{"formula": "gas-phase reaction As(vinyl)3 → As(vinyl)2 + vinyl", "xc": "a collision-limit estimate on r2SCAN-D4//PBE0-D3(BJ)", "remark": "not checked against measurements", "upper-limit estimate of log10(k_∞ / s⁻¹) at T = 200 °C": -8.4, "upper-limit estimate of log10(k_∞ / s⁻¹) at T = 300 °C": -3.6, "upper-limit estimate of log10(k_∞ / s⁻¹) at T = 400 °C": -0.3}
{"formula": "gas-phase reaction [Ti(NH2)4]2 → 2 Ti(NH2)4", "xc": "a collision-limit estimate on CCSD(T)//PBE0-D3(BJ)", "remark": "not checked against measurements", "upper-limit estimate of log10(k_∞ / s⁻¹) at T = 200 °C": 7.3, "upper-limit estimate of log10(k_∞ / s⁻¹) at T = 300 °C": 9.8, "upper-limit estimate of log10(k_∞ / s⁻¹) at T = 400 °C": 11.5}
{"formula": "gas-phase reaction [Sc(OSiMe3)3]2 → 2 Sc(OSiMe3)3", "xc": "a collision-limit estimate on r2SCAN-D4//PBE0-D3(BJ)", "remark": "not checked against measurements", "upper-limit estimate of log10(k_∞ / s⁻¹) at T = 200 °C": -7.1, "upper-limit estimate of log10(k_∞ / s⁻¹) at T = 300 °C": -1.4, "upper-limit estimate of log10(k_∞ / s⁻¹) at T = 400 °C": 2.6}
{"formula": "gas-phase reaction B(NEtMe)3 → B(NEtMe)2 + NEtMe", "xc": "a collision-limit estimate on r2SCAN-D4//PBE0-D3(BJ)", "remark": "not checked against measurements", "upper-limit estimate of log10(k_∞ / s⁻¹) at T = 200 °C": -24.1, "upper-limit estimate of log10(k_∞ / s⁻¹) at T = 300 °C": -16.1, "upper-limit estimate of log10(k_∞ / s⁻¹) at T = 400 °C": -10.6}
{"formula": "the gas-phase reaction IrCl(cod) → Ir(cod) + Cl", "case": "cod: 1,5-cyclooctadiene", "xc": "a collision-limit estimate on CCSD(T)//PBE0-D3(BJ)", "remark": "not checked against measurements", "upper-limit estimate of log10(k_∞ / s⁻¹) at T = 200 °C": -32.6, "upper-limit estimate of log10(k_∞ / s⁻¹) at T = 300 °C": -23.9, "upper-limit estimate of log10(k_∞ / s⁻¹) at T = 400 °C": -17.8}
{"formula": "gas-phase reaction SiMe3(CF3) → SiMe3 + CF3", "xc": "a collision-limit estimate on ωB97M-V//PBE0-D3(BJ)", "remark": "not checked against measurements", "upper-limit estimate of log10(k_∞ / s⁻¹) at T = 200 °C": -25.0, "upper-limit estimate of log10(k_∞ / s⁻¹) at T = 300 °C": -17.3, "upper-limit estimate of log10(k_∞ / s⁻¹) at T = 400 °C": -11.8}
{"formula": "gas-phase reaction Cu(hfac)2(NCMe) → Cu(hfac)2 + MeCN", "case": "NCMe: acetonitrile, hfac: hexafluoroacetylacetonato", "xc": "a collision-limit estimate on ωB97M-V//PBE0-D3(BJ)", "remark": "not checked against measurements", "upper-limit estimate of log10(k_∞ / s⁻¹) at T = 200 °C": 12.1, "upper-limit estimate of log10(k_∞ / s⁻¹) at T = 300 °C": 13.1}
{"formula": "the gas-phase reaction SiCl3(OH) → SiCl3 + OH", "xc": "a collision-limit estimate on r2SCAN-D4//PBE0-D3(BJ)", "remark": "not checked against measurements", "upper-limit estimate of log10(k_∞ / s⁻¹) at T = 200 °C": -38.8, "upper-limit estimate of log10(k_∞ / s⁻¹) at T = 300 °C": -29.0, "upper-limit estimate of log10(k_∞ / s⁻¹) at T = 400 °C": -22.0}
{"formula": "gas-phase reaction BH2(NEt2) → BH2 + NEt2", "xc": "a collision-limit estimate on CCSD(T)//PBE0-D3(BJ)", "remark": "not checked against measurements", "upper-limit estimate of log10(k_∞ / s⁻¹) at T = 200 °C": -41.2, "upper-limit estimate of log10(k_∞ / s⁻¹) at T = 300 °C": -30.6, "upper-limit estimate of log10(k_∞ / s⁻¹) at T = 400 °C": -23.2}
{"formula": "gas-phase reaction B(NH2)3 → B(NH2)2 + NH2", "xc": "a collision-limit estimate on ωB97M(2)//PBE0-D3(BJ)", "remark": "not checked against measurements", "upper-limit estimate of log10(k_∞ / s⁻¹) at T = 200 °C": -40.0, "upper-limit estimate of log10(k_∞ / s⁻¹) at T = 300 °C": -29.9, "upper-limit estimate of log10(k_∞ / s⁻¹) at T = 400 °C": -22.8}
{"formula": "gas-phase reaction TiPhCl3 → TiCl3 + Ph", "xc": "a collision-limit estimate on CCSD(T)//PBE0-D3(BJ)", "remark": "not checked against measurements", "upper-limit estimate of log10(k_∞ / s⁻¹) at T = 200 °C": -11.0, "upper-limit estimate of log10(k_∞ / s⁻¹) at T = 300 °C": -5.8, "upper-limit estimate of log10(k_∞ / s⁻¹) at T = 400 °C": -2.1}
{"formula": "gas-phase reaction SiCl2(NMe2)2 → SiCl(NMe2)2 + Cl", "xc": "a collision-limit estimate on CCSD(T)//PBE0-D3(BJ)", "remark": "not checked against measurements", "upper-limit estimate of log10(k_∞ / s⁻¹) at T = 200 °C": -34.8, "upper-limit estimate of log10(k_∞ / s⁻¹) at T = 300 °C": -25.7, "upper-limit estimate of log10(k_∞ / s⁻¹) at T = 400 °C": -19.2}
{"formula": "gas-phase reaction ZnCl(NEt2) → Zn(NEt2) + Cl", "xc": "a collision-limit estimate on CCSD(T)//PBE0-D3(BJ)", "remark": "not checked against measurements", "upper-limit estimate of log10(k_∞ / s⁻¹) at T = 200 °C": -33.2, "upper-limit estimate of log10(k_∞ / s⁻¹) at T = 300 °C": -24.4, "upper-limit estimate of log10(k_∞ / s⁻¹) at T = 400 °C": -18.2}
{"formula": "gas-phase reaction SiF4(NH2Me) → SiF4 + MeNH2", "xc": "a collision-limit estimate on ωB97M(2)//PBE0-D3(BJ)", "remark": "not checked against measurements", "upper-limit estimate of log10(k_∞ / s⁻¹) at T = 200 °C": 12.6}
{"formula": "gas-phase reaction TaF5(CO) → TaF5 + CO", "xc": "a collision-limit estimate on ωB97M-V//PBE0-D3(BJ)", "remark": "not checked against measurements; at the collision or kT/h limit", "upper-limit estimate of log10(k_∞ / s⁻¹) at T = 200 °C": 13.0}
{"formula": "gas-phase reaction GaH3(OMe2) → GaH3 + Me2O", "xc": "a collision-limit estimate on PBE0-D3(BJ)", "remark": "not checked against measurements", "upper-limit estimate of log10(k_∞ / s⁻¹) at T = 200 °C": 9.9, "upper-limit estimate of log10(k_∞ / s⁻¹) at T = 300 °C": 11.1, "upper-limit estimate of log10(k_∞ / s⁻¹) at T = 400 °C": 11.8}